First-principles data

AgGe3Te4 (Pm), (10-1) surface by RPBE (remark: relaxed again to a c axis 8% longer than its try's) => adsorption energy of CO by RPBE -0.01 eV
BiSnCdSb (0001) (R3m) by RPBE (remark: relaxed again to a volume 10% larger than its try's) => adsorption energy of CO by RPBE -0.01 eV, adsorption energy of COOH by RPBE 0.16 eV, adsorption energy of CO less that of COOH by RPBE -0.17 eV
GaMo2C MAX phase (10-10) by RPBE => adsorption energy of CO by RPBE -1.434 eV
Pd5Tb2Ge2 (C2/m), slab: large by RPBE => adsorption energy of CO by RPBE -1.12 eV
W2B (211) (I4/mcm), slab: large by RPBE => adsorption energy of CO by RPBE -1.766 eV
Bi2In5Te (20-1) (Cm) by RPBE (remark: relaxed again into space group Fmm2, with a volume 10% larger than its try's) => adsorption energy of CO by RPBE -0.02 eV, adsorption energy of COOH by RPBE 0.05 eV, adsorption energy of CO less that of COOH by RPBE -0.07 eV
Pt4SeS3 (P-4m2) by RPBE (remark: −1.22 eV on another face) => adsorption energy of CO by RPBE -1.51 eV
Ge3As2Te6 (0001) (R-3m) by RPBE => adsorption energy of CO by RPBE -0.01 eV
CuAlTe2 (I-42d), (110) surface by RPBE (remark: relaxed again to a volume 10% larger than its try's) => adsorption energy of CO by RPBE -0.48 eV
stannite-type CdCu2GeTe4 (001) by RPBE (remark: relaxed again to a volume 9% larger than its try's) => adsorption energy of CO by RPBE -0.42 eV, adsorption energy of COOH by RPBE 0.56 eV, adsorption energy of CO less that of COOH by RPBE -0.99 eV
Mo2W5Ta5 (P4/mmm), slab: large by RPBE => adsorption energy of CO by RPBE -1.839 eV
Hf2SiAs3 (P-4m2), (001) surface by RPBE => adsorption energy of CO by RPBE -0.34 eV
rock-salt TaC (100) (Fm-3m), slab: large by RPBE => adsorption energy of CO by RPBE -0.586 eV
kesterite-type ZnCu2GeS4 (100) by RPBE => adsorption energy of CO by RPBE -0.71 eV
mu-Ni6Nb7 (0001), slab: large by RPBE => adsorption energy of CO by RPBE -2.00 eV
Bi3CeS6 (10-1) (P21/m) by RPBE (remark: relaxed again to an a axis 8% longer than its try's) => adsorption energy of CO by RPBE -0.05 eV